First-principles data

We ran MACE-MPA-0 (machine-learned potential) on Ga$_2$Ge$_2$O$_7$ (P2$_1$/c) and found that its lowest zone-center optical phonon frequency (negative if imaginary) is 52.65 cm^-1.
When Hg$_3$S$_2$Se (P3m1) is calculated with Stillinger-Weber (force field), the lowest zone-center optical phonon frequency (negative if imaginary) is 42.12 cm^-1.
When MoPt$_5$Cu$_4$ (P4/mmm) is calculated with PET-OMAD-S (machine-learned potential), the lowest zone-center optical phonon frequency (negative if imaginary) is 41.23 cm^-1.
When ZrPd2Cu (Pmmn) is calculated with EAM (force field), the lowest zone-center optical phonon frequency (negative if imaginary) is 64.35 cm^-1.
When MgY$_8$S$_4$ (I4/m) is calculated with GGA-PBEsol, the lowest zone-center optical phonon frequency (negative if imaginary) is 40.78 cm^-1.
We ran PET-OMat-S (machine-learned potential) on La$_3$Rh$_4$Ga$_2$ (C2/m) and found that its lowest zone-center optical phonon frequency (negative if imaginary) is 53.82 cm^-1.
When Ag$_2$ZnF$_5$ (Cmcm) is calculated with SevenNet-l3i5 (machine-learned potential), the lowest zone-center optical phonon frequency (negative if imaginary) is 16.56 cm^-1.
When AuCu$_3$ (Pmmm) is calculated with GGA-PBEsol, the lowest zone-center optical phonon frequency (negative if imaginary) is 98.76 cm^-1.